Zn3Zr [P63/mmc], (0001)-oriented surface, slab: large / RPBE / adsorption energy of OH by RPBE -1.63 eV